harmonic transition-state theory on rev-vdW-DF2 run on H elimination from cyclo[CH2CH2CH2CHCHCH]* on Ru(0001) to give chd* + H*, chd: 1,3-cyclohexadiene (remark: this method missed its lab check on barriers) finished: decadic logarithm of the forward rate coefficient in s⁻¹ at 200 °C = 9.4, decadic logarithm of the forward rate coefficient in s⁻¹ at 300 °C = 10.1, decadic logarithm of the forward rate coefficient in s⁻¹ at 400 °C = 10.6, lg(k_rev/s⁻¹) at 300 °C, site-normalised, unit coverages = 6.6